Simulation summary

At the HSE06+D3 level, CaSnTe2 (Cmcm) shows a calculated band gap Eg of 0.30 eV. According to r2SCAN, Be3AlN3 (P63/mmc) has a calculated band gap Eg of 4.82 eV. According to HSE06, SbO(AsO4) (P21/c) has a calculated band gap Eg of 3.58 eV. According to G0W0 with spin-orbit coupling, Fr2Mo2O7 (P-1) has a calculated band gap Eg of 7.05 eV.